First-principles data

r2SCAN+D3(BJ) gives LaY3TeSe3At4 (Cm) (remark: doubtful: two programs disagree under rVV10) an energy of mixing from La4TeSe3At4 and Y4TeSe3At4 in the Cm structure of 1.028 meV/atom.